| Compound | Space group | Case | Method | Result |
|---|---|---|---|---|
| (010) Au₃InSbBi surface | #11 | 6.1 Å film | DFT (PBEsol) | E_surf 0.64 J/m2 |
| Hf₃ZrCo₄ | #166 | neutral Co-on-Hf antisite (CoHf) (site 2 of 2), 32-atom cell, from the pure elements | DFT (PBEsol) | E_form 0.97 eV |